Q: What does DFT-HSE06 give for BaGeIr [P4/nmm]?
A: The formation energy is -0.71 eV/atom.

Q: What does DFT-r2SCAN give for MgScTa [I4mm]?
A: The formation energy is 0.11 eV/atom.

Task: estimate the r²SCAN-L result for AlMn5Tl2 [I4/mmm] (remark: not the ground state; doubtful: it includes the strain energy of another functional's geometry).
Answer: formation energy 0.29 eV/atom

Task: estimate the HSE06+D3(BJ) result for C17H15PO4 [P1] (remark: doubtful: it includes the strain energy of another functional's geometry).
Answer: formation energy -0.23 eV/atom

Task: estimate the DFT-PBEsol result for AgGa2Ta [P4/mmm].
Answer: formation energy -0.10 eV/atom

Q: What does DFT-HSE06 give for BaHg2 [Imma] (remark: doubtful: it includes the strain energy of another functional's geometry)?
A: The formation energy is -0.54 eV/atom.

Task: estimate the TM result for F6ReSr [R-3m].
Answer: formation energy -2.80 eV/atom

Q: What does rev-vdW-DF2 give for CuP2WSe6 [C2] (remark: doubtful: a missing or small moment may come from starting with too little spin, or none)?
A: The formation energy is -0.02 eV/atom.